Q: What does SevenNet-0 (machine-learned potential) give for neutral Li_Ag in tetragonal LiAgCl₂ (I4̄2d) (32 atoms per supercell, pure elements as reference)?
A: The formation energy is -2.68 eV.

Q: What does DFT-PBEsol give for Si_Al in orthorhombic CaAl₂Se₄ (Cccm) (on 1 of 12 sublattice sites)?
A: The substitution energy is 2.40 eV.